Calculated properties

- ZrW2O7 (space group #2): r2SCAN+rVV10 computed band gap 0.0 eV
- AuTaWTe5 (space group #13): r2SCAN+rVV10 net magnetic moment 0.0 μB/atom
- HfFeCu2 (space group #4): r2SCAN meta-GGA (remark: the magnetic order is undecided) net magnetic moment 0.5 μB/atom
- CuPtS2 (space group P6222): r2SCAN+rVV10 volume 16 Å³/atom